Relaxed structures from a DFT study of these cases:
- an O vacancy with added N near the interface of orthorhombic Hf0.5Zr0.5O2(100) on amorphous Al2O3
- an O vacancy near the interface of orthorhombic Hf0.5Zr0.5O2(100) on amorphous Al2O3

They can include metastable forms and reference structures, such as a clean host or a free molecule. Learned potentials proposed many of the starting structures, and made any amorphous part.

A periodic cell (Al54Hf25NO180Zr25, charge +3, net moment 2 μB), relaxed in r2SCAN:
285
Lattice="11.3069 0 0 0.0483 11.343 0 0 0 24.4208" pbc="T T T"
O 7.133 4.015 0.016
O 6.205 1.625 0.077
O 3.636 8.172 0.114
O 7.571 8.666 0.103
O 4.484 10.79 0.103
O 1.394 3.397 0.174
O 4.678 4.51 0.203
O 8.769 6.144 0.213
O 10.075 10.103 0.366
O 8.989 2.166 0.507
O 11.039 6.449 0.462
O 1.795 10.963 0.529
Zr 6.428 11.118 0.926
Zr 1.911 1.624 1.129
Zr 4.148 6.391 1.062
Zr 8.873 4.198 1.166
Zr 11.078 8.449 1.281
Hf 5.522 3.046 1.446
Hf 9.875 0.62 1.534
Hf 1.09 5.025 1.456
Hf 7.532 7.232 1.53
Hf 3.262 9.729 1.457
O 3.786 1.831 1.799
O 8.176 10.937 1.971
O 10.655 4.039 2.08
O 1.549 8.595 2.064
O 5.905 6.189 2.244
O 9.443 7.906 2.422
O 0.406 1.125 2.499
O 7.3 3.401 2.54
O 2.81 5.622 2.531
O 5.097 10.204 2.472
O 6.064 1.215 2.682
O 3.853 7.997 2.737
O 1.629 3.39 2.782
O 8.355 5.663 2.78
O 10.609 10.21 2.821
O 0.369 6.394 3.068
O 7.099 8.532 3.107
O 2.646 10.944 3.111
O 9.391 1.754 3.213
O 4.878 3.933 3.212
Zr 4.353 0.637 3.709
Zr 8.804 9.664 3.706
Zr 11.143 2.875 3.791
Zr 2.105 7.42 3.786
Zr 6.582 5.126 3.861
Hf 7.552 1.836 4.058
Hf 3.078 4.073 4.111
Hf 9.874 6.366 4.061
Hf 5.316 8.655 4.087
Hf 0.815 10.894 4.091
O 3.172 2.014 4.627
O 0.944 8.858 4.644
O 7.707 11.111 4.622
O 9.999 4.336 4.654
O 5.441 6.616 4.705
O 0.146 1.266 5.134
O 2.407 5.813 5.122
O 9.207 8.092 5.086
O 4.676 10.388 5.126
O 6.935 3.522 5.175
O 5.794 1.299 5.358
O 1.301 3.54 5.4
O 8.081 5.833 5.368
O 3.545 8.124 5.389
O 10.349 10.369 5.409
O 8.842 2.016 5.817
O 4.346 4.289 5.834
O 11.131 6.569 5.789
O 6.616 8.853 5.802
O 2.082 11.072 5.833
Zr 1.945 1.781 6.401
Zr 8.745 4.08 6.39
Zr 4.218 6.361 6.397
Zr 10.998 8.63 6.386
Zr 6.499 10.899 6.378
Hf 9.97 0.609 6.716
Hf 5.486 2.864 6.721
Hf 0.966 5.142 6.698
Hf 7.758 7.422 6.697
Hf 3.249 9.697 6.738
O 3.78 1.714 7.301
O 10.579 3.997 7.303
O 6.066 6.272 7.266
O 1.531 8.588 7.301
O 8.307 10.818 7.31
O 0.447 1.097 7.742
O 2.727 5.65 7.705
O 7.247 3.402 7.753
O 9.513 7.945 7.754
O 5.039 10.195 7.812
O 6.138 1.149 8.027
O 1.61 3.379 8.043
O 8.455 5.655 7.955
O 3.903 7.934 8.029
O 10.631 10.197 8.043
O 0.391 6.297 8.42
O 9.391 1.785 8.47
O 4.89 3.997 8.484
O 7.151 8.52 8.463
O 2.674 10.804 8.513
Zr 4.38 0.585 9.042
Zr 11.101 2.871 9.03
Zr 6.613 5.152 8.97
Zr 2.111 7.381 8.993
Zr 8.813 9.721 9.078
Hf 3.09 3.998 9.343
Hf 9.9 6.391 9.297
Hf 0.808 10.827 9.29
Hf 7.581 1.881 9.381
Hf 5.351 8.624 9.398
O 3.195 1.97 9.942
O 0.924 8.812 9.931
O 10.152 4.395 10.043
O 5.535 6.611 9.957
O 7.735 11.221 9.976
O 2.484 5.732 10.227
O 0.16 1.195 10.316
O 6.986 3.596 10.357
O 8.112 5.82 10.447
O 9.267 8.086 10.408
O 4.687 10.359 10.544
O 5.737 1.369 10.719
O 1.318 3.475 10.718
O 3.501 8.058 10.698
O 10.316 10.412 10.675
O 6.767 9 10.991
O 8.912 2.107 11.12
O 11.158 6.633 11.109
O 4.352 4.264 11.247
O 2.043 10.911 11.222
Zr 1.89 1.565 11.533
Zr 11.052 8.695 11.597
Zr 8.602 4.168 11.651
Zr 3.986 6.261 11.672
Hf 7.61 7.31 11.676
Zr 6.515 10.935 11.71
Hf 0.714 5.014 11.863
Hf 10.016 0.722 12.051
Hf 3.345 9.564 12.122
Hf 5.329 2.749 12.237
O 5.792 7.008 12.445
O 10.384 4.167 12.727
O 2.211 5.996 12.712
O 8.409 10.968 12.696
O 3.409 1.98 12.777
O 1.406 8.627 12.831
O 0.387 1.63 12.926
O 7.116 3.356 12.976
O 8.108 5.792 13.031
O 6 0.913 13.246
N 8.702 8.421 13.246
O 5.206 9.706 13.224
O 9.891 7.707 13.288
O 10.84 10.332 13.329
O 3.658 7.712 13.543
O 9.449 1.963 13.907
O 1.346 3.882 13.858
O 2.853 10.476 13.903
Al 10.969 2.974 13.97
Al 5.368 7.753 13.975
O 4.425 3.832 14.099
Al 2.005 7.13 14.143
Al 9.167 10.062 14.113
Al 2.887 2.948 14.17
Al 1.169 9.943 14.248
Al 7.958 2.736 14.376
Al 7.675 5.737 14.749
O 0.324 6.345 14.681
O 5.903 6.12 14.81
Al 6.445 0.352 14.859
Al 4.256 10.008 14.981
Al 10.288 7.407 15.076
Al 4.473 5.142 15.241
O 1.524 8.455 15.342
O 7.9 10.615 15.257
O 8.154 4.168 15.394
O 2.765 5.772 15.352
O 7.017 1.844 15.502
Al 1.011 4.877 15.475
O 5.483 8.612 15.473
O 10.127 9.139 15.544
O 2.335 2.283 15.613
O 10.836 3.812 15.627
O 8.832 6.69 15.742
O 0.82 11.061 15.665
O 5.054 0.005 15.813
Al 1.674 1.021 16.522
O 3.31 9.884 16.489
Al 9.392 3.975 16.683
Al 11.129 10.058 16.709
O 4.457 4.864 16.98
Al 6.169 8.167 17.049
Al 2.255 8.635 16.98
Al 8.288 10.302 16.98
Al 7.331 1.976 17.21
O 9.081 2.328 17.286
O 1.209 5.163 17.281
O 6.651 6.467 17.441
O 7.887 8.653 17.387
Al 2.945 5.625 17.548
O 9.865 10.944 17.511
Al 4.359 10.994 17.491
O 7.324 0.278 17.745
Al 8.55 6.897 17.73
O 2.794 0.616 17.83
O 0.493 1.451 17.775
O 3.113 7.354 17.776
O 6.469 3.228 17.914
Al 5.956 4.862 17.929
O 0.811 9.215 17.886
O 5.339 9.412 17.939
O 9.003 5.089 17.989
Al 10.139 1.248 18.225
O 10.38 7.168 18.181
Al 0.228 5.842 18.604
O 5.075 0.311 18.984
Al 1.671 1.089 19.186
Al 0.077 8.337 19.319
O 3.135 5.349 19.353
Al 6.9 0.092 19.462
O 1.223 6.983 19.507
Al 4.992 9.219 19.625
O 5.873 4.954 19.684
O 8.002 6.818 19.703
O 10.18 2.103 19.798
O 1.683 2.842 19.774
O 10.845 4.73 19.784
Al 3.069 7.235 19.795
O 4.995 7.482 19.884
O 3.219 9.191 19.852
Al 9.036 5.111 19.958
O 0.54 11.2 19.986
O 8.742 0.153 20.066
O 9.848 8.9 20.113
O 4.452 2.836 20.318
O 8.112 3.681 20.315
Al 3.057 3.877 20.279
Al 6.319 6.474 20.345
Al 4.474 1.082 20.439
O 6.784 1.621 20.365
Al 0.079 3.192 20.418
Al 6.265 3.376 20.449
O 6.402 10.015 20.355
O 2.791 0.537 20.504
Al 8.577 1.952 20.65
Al 10.248 10.598 20.649
Al 2.06 10.246 20.75
O 0.837 8.938 20.984
Al 8.918 7.713 21.139
O 9.298 5.979 21.556
O 3.04 7.165 21.831
O 5.015 0.304 21.973
O 2.522 4.292 21.973
O 7.74 8.731 22.025
O 0.207 2.753 22.127
O 6.426 6.279 22.083
Al 6.332 10.304 22.103
O 6.196 3.541 22.265
O 8.712 2.058 22.418
O 0.463 6.344 22.448
Al 0.273 8.113 22.412
O 2.772 10.1 22.435
O 10.306 10.571 22.405
O 5.3 8.908 22.577
Al 2.126 5.896 22.662
O 9.862 7.99 22.847
Al 3.598 8.559 22.804
Al 1.782 2.968 22.922
Al 3.651 0.144 23.098
Al 6.601 7.8 23.114
Al 10.075 5.96 23.221
O 2.72 1.588 23.4
Al 7.252 2.529 23.352
Al 10.175 2.454 23.409
Al 6.037 4.997 23.379
Al 8.853 9.585 23.384
O 7.431 10.87 23.404
O 10.022 4.205 23.766
Al 0.261 10.688 23.795
O 0.79 8.915 23.859
O 11.151 1.099 24.23
O 2.337 5.874 24.416
O 5.988 6.682 24.358

A periodic cell (Al54Hf25NO180Zr25, charge +1, net moment 2 μB), relaxed in r2SCAN:
285
Lattice="11.3069 0 0 0.0483 11.343 0 0 0 24.4208" pbc="T T T"
O 7.108 3.958 0.044
O 6.198 1.589 0.083
O 3.617 8.183 0.105
O 7.512 8.703 0.114
O 4.486 10.772 0.088
O 1.391 3.406 0.165
O 4.691 4.478 0.213
O 8.618 6.122 0.153
O 10.076 10.087 0.374
O 8.974 2.173 0.483
O 11.126 6.452 0.512
O 1.808 10.984 0.524
Zr 6.422 11.089 0.93
Zr 4.137 6.384 1.043
Zr 1.907 1.644 1.134
Zr 8.863 4.254 1.14
Zr 11.094 8.325 1.221
Hf 5.538 3.037 1.448
Hf 1.071 5.066 1.41
Hf 9.869 0.618 1.539
Hf 7.541 7.214 1.495
Hf 3.246 9.73 1.453
O 3.784 1.813 1.802
O 8.166 10.944 1.963
O 10.648 4.033 2.067
O 1.543 8.592 2.06
O 5.923 6.162 2.221
O 9.436 7.92 2.411
O 0.407 1.133 2.494
O 2.791 5.634 2.522
O 5.083 10.208 2.467
O 7.305 3.407 2.556
O 6.063 1.21 2.694
O 3.86 7.994 2.728
O 1.627 3.389 2.78
O 8.365 5.669 2.789
O 10.573 10.266 2.853
O 0.369 6.397 3.1
O 7.088 8.534 3.106
O 2.638 10.933 3.123
O 9.386 1.757 3.213
O 4.87 3.93 3.214
Zr 4.345 0.639 3.711
Zr 8.797 9.658 3.697
Zr 11.14 2.889 3.775
Zr 2.107 7.426 3.779
Zr 6.583 5.125 3.854
Hf 7.55 1.84 4.062
Hf 3.065 4.081 4.102
Hf 9.874 6.37 4.064
Hf 5.317 8.655 4.079
Hf 0.798 10.895 4.091
O 3.165 2.016 4.627
O 0.935 8.857 4.644
O 7.705 11.111 4.623
O 9.992 4.336 4.66
O 5.431 6.612 4.692
O 0.139 1.274 5.135
O 2.404 5.82 5.127
O 9.206 8.094 5.087
O 4.678 10.389 5.125
O 6.93 3.527 5.185
O 5.79 1.302 5.363
O 1.298 3.548 5.405
O 8.082 5.832 5.381
O 3.543 8.127 5.382
O 10.355 10.369 5.431
O 8.833 2.017 5.83
O 4.335 4.287 5.841
O 11.119 6.563 5.814
O 6.61 8.846 5.81
O 2.075 11.075 5.844
Zr 1.942 1.783 6.401
Zr 8.739 4.08 6.404
Zr 4.217 6.363 6.397
Zr 11.001 8.628 6.393
Zr 6.498 10.901 6.378
Hf 9.974 0.611 6.718
Hf 5.484 2.869 6.73
Hf 0.961 5.142 6.712
Hf 7.755 7.42 6.702
Hf 3.253 9.696 6.739
O 3.778 1.703 7.3
O 10.574 3.987 7.306
O 6.071 6.255 7.251
O 1.532 8.576 7.299
O 8.309 10.809 7.305
O 2.726 5.655 7.716
O 0.446 1.103 7.751
O 7.247 3.406 7.767
O 9.512 7.944 7.758
O 5.044 10.196 7.812
O 6.141 1.149 8.03
O 8.44 5.664 7.997
O 3.902 7.952 8.011
O 10.638 10.196 8.042
O 1.606 3.383 8.052
O 9.389 1.767 8.487
O 4.887 3.973 8.492
O 0.375 6.283 8.456
O 7.153 8.503 8.473
O 2.678 10.793 8.52
Zr 4.384 0.579 9.043
Zr 11.097 2.867 9.046
Zr 6.599 5.16 9.002
Zr 2.12 7.381 9.006
Zr 8.825 9.716 9.071
Hf 9.884 6.388 9.325
Hf 0.811 10.814 9.301
Hf 7.583 1.872 9.397
Hf 3.086 4.003 9.357
Hf 5.367 8.586 9.405
O 5.361 6.544 9.844
O 3.177 1.96 9.936
O 0.916 8.794 9.924
O 10.057 4.374 10.007
O 7.709 11.19 9.957
O 2.438 5.723 10.248
O 0.159 1.188 10.329
O 7.005 3.601 10.364
O 9.292 8.106 10.403
O 4.726 10.33 10.533
O 8.051 5.9 10.551
O 5.729 1.36 10.718
O 1.292 3.473 10.726
O 3.5 8.063 10.681
O 10.323 10.42 10.661
O 6.799 8.908 11.038
O 8.874 2.051 11.161
O 4.349 4.23 11.236
O 11.096 6.609 11.195
O 2.059 10.902 11.221
Zr 1.881 1.557 11.534
Zr 4.077 6.267 11.64
Zr 11.045 8.724 11.641
Zr 8.613 4.168 11.666
Zr 6.527 10.889 11.704
Hf 0.778 5.042 11.896
Hf 7.874 7.393 11.901
Hf 10.01 0.67 12.106
Hf 3.377 9.551 12.119
Hf 5.333 2.741 12.234
O 5.908 6.869 12.345
O 8.439 10.763 12.639
O 10.43 4.117 12.679
O 2.308 5.963 12.725
O 3.423 1.956 12.77
O 1.455 8.585 12.82
O 0.391 1.606 12.948
O 7.096 3.408 12.993
O 8.275 5.754 13.124
O 9.614 8.063 13.135
O 6.119 0.92 13.228
O 5.213 9.773 13.207
O 10.893 10.312 13.291
O 3.788 7.702 13.451
O 9.426 1.966 13.897
O 1.361 3.875 13.879
Al 5.569 7.752 13.893
O 2.86 10.451 13.902
Al 10.969 2.961 13.96
N 7.431 8.514 13.965
Al 9.051 9.755 14.035
O 4.408 3.803 14.119
Al 2.084 7.16 14.078
Al 2.885 2.904 14.179
Al 1.177 9.916 14.234
Al 7.929 2.724 14.373
O 0.29 6.37 14.495
Al 7.666 5.687 14.78
O 5.918 6.072 14.785
Al 10.152 7.351 14.764
Al 6.485 0.336 14.852
Al 4.25 9.973 14.984
Al 4.46 5.156 15.21
O 7.991 10.692 15.245
O 2.752 5.805 15.338
O 1.61 8.426 15.313
O 8.141 4.124 15.437
Al 0.974 4.951 15.413
O 6.978 1.853 15.51
O 5.346 8.533 15.482
O 10.132 9.024 15.455
O 2.325 2.148 15.565
O 10.829 3.841 15.602
O 8.847 6.648 15.718
O 0.796 10.988 15.665
O 5.138 11.301 15.8
Al 1.652 0.937 16.524
O 3.292 9.926 16.505
Al 11.078 9.955 16.65
Al 9.407 3.944 16.696
O 4.444 4.873 16.956
Al 6.139 8.149 17.027
Al 2.264 8.639 16.964
Al 8.27 10.31 16.953
Al 7.336 1.983 17.205
O 1.179 5.225 17.23
O 9.091 2.296 17.31
O 7.868 8.644 17.323
O 6.654 6.452 17.427
Al 2.931 5.649 17.509
O 9.861 10.872 17.492
Al 4.369 11.004 17.486
O 7.314 0.279 17.735
Al 8.566 6.894 17.689
O 2.802 0.632 17.842
O 0.47 1.399 17.773
O 3.136 7.37 17.77
O 6.465 3.226 17.918
Al 5.937 4.857 17.921
O 0.796 9.182 17.855
O 5.351 9.417 17.933
O 9.03 5.088 17.98
O 10.351 7.181 18.233
Al 10.117 1.17 18.271
Al 0.216 5.863 18.589
O 5.08 0.31 18.993
Al 1.659 1.096 19.177
O 3.129 5.348 19.316
Al 0.071 8.342 19.319
Al 6.911 0.107 19.452
O 1.233 6.996 19.484
Al 5.012 9.226 19.622
O 1.69 2.853 19.75
O 5.86 4.949 19.682
O 7.999 6.816 19.706
O 10.209 2.135 19.797
O 10.864 4.753 19.787
Al 3.076 7.244 19.777
O 3.234 9.205 19.842
O 5.01 7.487 19.872
O 8.805 0.191 19.979
Al 9.055 5.141 19.968
O 0.537 11.197 19.982
O 9.844 8.907 20.138
O 4.461 2.834 20.32
O 8.123 3.71 20.309
Al 3.067 3.882 20.256
Al 6.323 6.465 20.345
O 6.438 10.023 20.35
Al 4.456 1.082 20.438
O 6.824 1.628 20.357
Al 0.1 3.219 20.422
O 2.777 0.548 20.503
Al 6.28 3.379 20.462
Al 8.608 1.989 20.637
Al 2.066 10.248 20.746
Al 10.259 10.599 20.659
O 0.839 8.942 20.975
Al 8.916 7.709 21.147
O 9.317 6 21.571
O 3.046 7.176 21.802
O 2.527 4.3 21.942
O 5.013 0.302 21.96
O 7.747 8.716 22.041
O 0.224 2.769 22.129
O 6.433 6.26 22.08
Al 6.333 10.305 22.101
O 6.231 3.519 22.275
O 8.74 2.064 22.402
O 0.469 6.355 22.438
Al 0.28 8.114 22.411
O 2.787 10.108 22.418
O 10.295 10.579 22.409
O 5.3 8.903 22.547
Al 2.13 5.907 22.641
Al 3.597 8.562 22.799
Al 1.801 2.986 22.92
O 9.873 7.996 22.903
Al 3.652 0.148 23.102
Al 6.59 7.787 23.112
Al 10.06 6.004 23.294
O 2.738 1.604 23.391
Al 7.287 2.488 23.386
Al 10.188 2.471 23.417
Al 6.052 4.979 23.397
Al 8.85 9.593 23.405
O 7.443 10.885 23.378
O 10.035 4.227 23.774
O 0.82 8.943 23.831
Al 0.252 10.685 23.817
O 11.149 1.103 24.233
O 5.916 6.688 24.33
O 2.412 5.839 24.372

A periodic cell (Al54Hf25NO180Zr25, charge +3), relaxed in r2SCAN:
285
Lattice="11.3069 0 0 0.0483 11.343 0 0 0 24.4208" pbc="T T T"
O 6.198 1.591 0.083
O 7.109 3.965 0.063
O 8.628 6.122 0.143
O 3.63 8.187 0.106
O 7.551 8.69 0.092
O 4.497 10.777 0.095
O 1.391 3.412 0.162
O 4.696 4.487 0.214
O 10.086 10.093 0.365
O 8.969 2.173 0.479
O 11.131 6.462 0.508
O 1.812 10.99 0.529
Zr 6.423 11.092 0.927
Zr 4.142 6.384 1.042
Zr 1.903 1.648 1.13
Zr 8.868 4.255 1.135
Zr 11.093 8.336 1.226
Hf 5.531 3.035 1.442
Hf 1.069 5.066 1.403
Hf 3.241 9.729 1.446
Hf 9.866 0.614 1.528
Hf 7.543 7.21 1.483
O 3.781 1.805 1.805
O 8.169 10.933 1.968
O 10.648 4.034 2.073
O 1.536 8.598 2.076
O 5.918 6.171 2.224
O 9.432 7.91 2.412
O 0.399 1.122 2.489
O 2.783 5.628 2.524
O 5.075 10.198 2.468
O 7.298 3.398 2.558
O 6.061 1.195 2.685
O 3.847 7.983 2.73
O 1.624 3.371 2.768
O 8.36 5.662 2.777
O 10.571 10.246 2.846
O 0.361 6.392 3.103
O 7.079 8.529 3.096
O 2.63 10.923 3.127
O 9.38 1.747 3.205
O 4.861 3.924 3.211
Zr 4.336 0.623 3.694
Zr 8.787 9.645 3.68
Zr 11.134 2.871 3.758
Zr 6.578 5.111 3.838
Zr 2.096 7.412 3.773
Hf 7.542 1.825 4.044
Hf 3.052 4.067 4.085
Hf 9.862 6.359 4.05
Hf 5.307 8.635 4.064
Hf 0.79 10.873 4.077
O 3.157 2.003 4.628
O 7.697 11.094 4.628
O 9.981 4.322 4.657
O 5.418 6.591 4.707
O 0.928 8.839 4.666
O 0.13 1.249 5.127
O 2.39 5.801 5.134
O 9.19 8.074 5.087
O 4.661 10.363 5.118
O 6.911 3.504 5.176
O 5.773 1.275 5.349
O 1.274 3.534 5.388
O 8.058 5.811 5.365
O 3.522 8.102 5.395
O 10.336 10.345 5.434
O 8.831 1.997 5.815
O 4.308 4.263 5.842
O 11.101 6.544 5.818
O 6.598 8.826 5.796
O 2.062 11.055 5.843
Zr 6.485 10.869 6.349
Zr 1.919 1.765 6.372
Zr 8.741 4.051 6.364
Zr 4.191 6.332 6.384
Zr 10.973 8.604 6.382
Hf 9.96 0.586 6.707
Hf 5.448 2.832 6.69
Hf 0.943 5.119 6.697
Hf 7.73 7.395 6.682
Hf 3.214 9.675 6.717
O 3.747 1.673 7.295
O 10.565 3.967 7.314
O 6.041 6.231 7.279
O 1.499 8.565 7.335
O 8.285 10.822 7.322
O 0.435 1.061 7.749
O 7.221 3.355 7.736
O 2.698 5.627 7.739
O 9.48 7.91 7.756
O 4.996 10.173 7.798
O 6.092 1.106 8.01
O 1.602 3.345 8.027
O 8.434 5.614 7.955
O 3.88 7.888 8.036
O 10.605 10.162 8.07
O 7.117 8.538 8.427
O 9.377 1.762 8.467
O 4.855 3.969 8.481
O 0.359 6.272 8.461
O 2.639 10.739 8.543
Zr 6.597 5.065 8.932
Zr 4.325 0.563 9.032
Zr 11.124 2.792 9.003
Zr 2.072 7.368 9
Zr 8.79 9.678 9.062
Hf 7.541 1.793 9.312
Hf 3.05 3.988 9.345
Hf 9.859 6.349 9.294
Hf 5.302 8.66 9.341
Hf 0.783 10.744 9.336
O 3.156 1.949 9.934
O 5.731 6.665 9.976
O 0.857 8.737 10.011
O 7.718 11.181 9.982
O 10.216 4.339 10.051
O 0.138 1.128 10.344
O 2.374 5.701 10.274
O 6.915 3.467 10.356
O 8.115 5.623 10.443
O 9.151 8.012 10.383
O 4.638 10.338 10.541
O 5.688 1.312 10.709
O 1.302 3.42 10.726
O 3.51 7.998 10.696
O 10.278 10.337 10.729
O 6.699 9.014 10.943
O 8.903 2.015 11.082
O 4.323 4.274 11.198
O 10.999 6.607 11.231
O 2.03 10.879 11.249
Hf 7.336 7.214 11.392
Zr 8.681 3.969 11.539
Zr 1.885 1.534 11.552
Zr 3.865 6.229 11.748
Zr 10.925 8.619 11.697
Zr 6.512 10.924 11.716
Hf 0.68 4.991 11.838
Hf 10.01 0.642 12.098
Hf 3.336 9.528 12.117
Hf 5.381 2.79 12.151
O 5.686 6.836 12.462
O 3.435 2.033 12.745
O 10.327 4.213 12.747
O 2.096 6.053 12.749
O 8.416 10.855 12.728
O 0.363 1.631 12.945
O 1.349 8.621 12.888
O 7.132 3.563 12.952
O 8.249 6.212 13.146
O 6.108 0.993 13.224
O 5.235 9.701 13.191
O 9.28 8.295 13.345
N 7.996 7.667 13.391
O 10.865 10.35 13.392
O 3.659 7.725 13.554
O 9.387 2.036 13.838
O 1.311 3.922 13.807
Al 5.44 7.781 13.941
O 2.887 10.478 13.888
Al 10.94 2.995 13.961
O 4.411 3.962 14.009
Al 2.901 3.039 14.109
Al 9.242 9.934 14.15
Al 1.961 7.185 14.195
Al 1.2 9.972 14.275
Al 7.933 2.867 14.356
Al 6.554 0.379 14.832
Al 7.708 5.943 14.861
O 5.93 6.175 14.859
O 0.278 6.439 14.874
Al 4.306 10.04 14.968
Al 4.485 5.205 15.227
O 2.758 5.801 15.346
O 7.968 10.582 15.256
O 8.174 4.297 15.366
O 1.558 8.517 15.408
O 7.085 1.887 15.484
Al 1.016 4.894 15.474
O 5.478 8.643 15.462
O 2.368 2.422 15.588
O 10.84 3.824 15.621
O 10.2 9.204 15.701
O 0.892 11.16 15.655
O 5.135 0.039 15.769
O 8.857 6.751 15.909
Al 10.487 7.423 15.888
Al 1.746 1.135 16.498
O 3.356 9.973 16.481
Al 9.391 4.053 16.674
Al 11.222 10.224 16.767
O 4.463 4.893 16.964
Al 6.169 8.226 17.043
Al 2.338 8.716 17.011
Al 8.368 10.321 16.989
Al 7.37 2.007 17.199
O 9.11 2.403 17.276
O 1.25 5.131 17.288
O 7.887 8.7 17.442
Al 2.962 5.652 17.542
O 6.632 6.514 17.469
Al 4.423 11.071 17.467
O 9.91 11.036 17.557
O 7.377 0.307 17.728
O 2.863 0.72 17.799
O 0.544 1.491 17.76
O 6.512 3.289 17.839
Al 8.477 6.914 17.769
O 10.544 7.215 17.769
O 3.139 7.384 17.776
Al 5.946 4.891 17.931
O 0.906 9.335 17.921
O 5.343 9.463 17.936
O 9.067 5.148 18.032
Al 10.184 1.349 18.207
Al 0.252 5.868 18.55
O 5.13 0.378 18.959
Al 1.722 1.126 19.175
Al 6.94 0.122 19.449
O 3.161 5.386 19.353
Al 0.24 8.467 19.364
O 1.217 7.017 19.468
Al 5.021 9.243 19.624
O 5.921 4.973 19.687
O 8.071 6.848 19.691
O 10.213 2.142 19.795
O 1.713 2.874 19.766
O 10.889 4.785 19.775
Al 3.114 7.252 19.811
O 3.246 9.213 19.841
O 5.042 7.506 19.874
Al 9.08 5.125 20.002
O 0.585 11.22 19.988
O 8.762 0.165 20.09
O 9.937 8.874 20.062
O 6.817 1.656 20.344
O 4.492 2.877 20.326
O 8.149 3.702 20.323
Al 3.088 3.905 20.278
Al 6.365 6.497 20.349
O 6.426 10.05 20.343
Al 4.533 1.122 20.434
Al 0.116 3.237 20.423
O 2.848 0.568 20.474
Al 6.306 3.41 20.499
Al 10.276 10.625 20.644
Al 8.608 1.968 20.658
Al 2.122 10.294 20.769
O 0.912 8.97 21.01
Al 8.984 7.726 21.163
O 9.336 6.002 21.576
O 3.069 7.191 21.804
O 5.053 0.333 21.968
O 2.545 4.313 21.956
O 7.783 8.738 22.009
O 0.233 2.781 22.124
O 6.481 6.274 22.076
Al 6.362 10.323 22.096
O 6.256 3.534 22.296
O 8.752 2.069 22.413
O 0.492 6.364 22.432
Al 0.32 8.123 22.427
O 2.832 10.134 22.427
O 10.332 10.568 22.393
O 5.335 8.915 22.548
Al 2.152 5.918 22.65
Al 3.632 8.581 22.805
Al 1.811 2.995 22.92
O 9.903 8.008 22.874
Al 3.694 0.178 23.108
Al 6.626 7.797 23.104
Al 10.082 6.005 23.3
O 2.748 1.613 23.392
Al 7.309 2.492 23.41
Al 10.202 2.475 23.417
Al 6.072 4.994 23.407
Al 8.871 9.607 23.394
O 7.463 10.889 23.388
O 10.052 4.229 23.78
O 0.842 8.948 23.849
Al 0.271 10.691 23.815
O 11.154 1.107 24.23
O 5.925 6.698 24.322
O 2.416 5.847 24.38
